{"formula": "ordered Cs3OCl0.5Br0.5", "sg": "Cmmm", "xc": "r²SCAN", "volume [Å^3/atom]": 37.2}
{"formula": "Sc2FeVO6", "sg": "R3", "xc": "PET-OMat-S (machine-learned potential)", "volume [Å^3/atom]": 11.2}